Computed values

Formula & Symmetry & Method & K$_{0}$ [GPa] \\
\hline
Na$_{3}$YB$_{2}$O$_{6}$ & Pnma & DFT (r2SCAN) & 71 \\